Computed values

Calculations on the W-Sr pair (W_{Hf}–Sr_{Hf}) in m-HfO₂ (charge -2, spin 1, about C1 symmetry, nucleus: Hf with 7 O at 2.04 to 2.24 Å, 3.39 Å from the atom with the most spin) with PBEsol on HSE06 geometries (remark: hardly checked against measurements for such a metal; the isotropic part lacks core polarization) yield a Hf-177 isotropic HFCC of 9.95 MHz and a dipolar ¹⁷⁷Hf hyperfine coupling constant T (A∥ = a_iso + 2T) of 0.28 MHz.